First-principles data

Sr4MoCr3O12 [No. 123] / PBE+U / E_f: -2.71 eV per atom